DFT results

LDA run on antipolar orthorhombic (Pbca) Hf0.5Zr0.5O2 doped with 6.25 cat.% Li, charge-compensated by oxygen vacancies on 4.69% of the O sites, zero stress, one Hf15Zr15Li2O61 special quasirandom structure (SQS) (remark: not checked against measurements) finished: calculated band gap Eg (counting any defect levels) = 3.8 eV
HSE06 ΔSCF on r²SCAN+rVV10 geometries run on amorphous Al2O3 with 7.2 OH groups/nm², N atom (in C8H25N4Zr; bonded to 2 C and Zr; one of 3 alike) of reacted Zr(NMe2)4 (turned into C8H25N4Zr (with H from the slab, on O)), coverage 0.45 × 10¹⁴ cm⁻² (remark: its lab check passed, but had no case like this; one small patch, and a learned potential made the glass; the surface is metastable, as it has a lower form; other products may be lower) finished: N 1s binding energy (referenced to the vacuum level of the adsorbate-free surface, calibrated to one measured line) = 402.31 eV